Simulation summary

[r2SCAN+rVV10] bcc lanthanum metal: density of states within about 0.2 eV of the Fermi level = 2.796 states/eV per atom, mean Fermi velocity = 2.899 10⁵ m/s